First-principles data

We ran r²SCAN+SOC on BaInSr2 [I4/mmm] and found that its formation energy is -0.29 eV per atom. When Ga7P2As2Sb3 [R3m] is calculated with DFT (PBEsol), the formation energy is -0.20 eV per atom. We ran DFT (PBEsol) on CoH6Pt [R-3] and found that its density of states within about 0.2 eV of the Fermi level is 0.175 states/eV per atom, its spin polarisation near the Fermi level is 3.03 %, its shear modulus (Hill average) is 24.83 GPa, its Young's modulus (Hill average) is 66.62 GPa, its elastic constant C11 is 105.4 GPa and its elastic constant C12 is 46.17 GPa. When Fe4Nb [I4/mmm] is calculated with PET-OMat-S (machine-learned potential), the bulk modulus is 173 GPa. We ran LAK on Sc2GaN3 [P-3m1] and found that its calculated band gap is 1.41 eV. We ran MACE-MPA-0 (machine-learned potential) on D022 Ni3W and found that its lowest optical phonon at the zone centre (negative if imaginary) is 143.3 cm⁻¹. We ran DFT-LDA on hcp zinc (hcp (A3) input geometry) and found that its resistivity times mean free path, ρλ (in the basal plane) is 10.08 10⁻¹⁶ Ω m² and its resistivity times mean free path, ρλ (along c) is 7.697 10⁻¹⁶ Ω m². We ran WC on α-IrV (-1.5% uniaxial deformation along [100], cell otherwise fixed) and found that its calculated band gap is 0.00 eV. We ran PET-OMat-S (machine-learned potential) on BaPt3Si2 [P6/mmm] and found that its formation energy is -0.77 eV per atom. When TiSiO4 (titanium orthosilicate) [I-4m2] is calculated with AM05 (remark: doubtful), the mean electron effective mass is 1.03 electron masses. When Ta4MoC4 [I4/m] is calculated with DFT (PBEsol), the elastic constant C33 is 723.3 GPa, the elastic constant C44 is 157.2 GPa, the Poisson's ratio (Hill average) is 0.225, the longitudinal speed of sound in a polycrystal is 6.444 km/s, the transverse speed of sound in a polycrystal is 3.838 km/s and the elastic Debye temperature is 557.1 K. We ran DFT (PBEsol) on Ba4Pt2ZnCuSb4 [Imm2] and found that its volume is 28.9 Å³ per atom.